{"formula": "hydroxylated α-Al2O3(0001) surface with 15.3 bridging OH groups per nm²", "case": "C atom (in C4H13AlN; bonded to 3 H and C) of the adsorbed product of the step O-H* + AlH3(NEtMe2) → O-AlH2(NEtMe2)* + H2, adsorbate coverage of 0.73 per nm²", "xc": "HSE06 ΔSCF on r²SCAN+rVV10 geometries", "remark": "its lab check passed, but had no case like this; the product may have lower forms", "core-level C 1s binding energy (from the vacuum level of the adsorbate-free surface, calibrated to one measured line) [eV]": 289.48}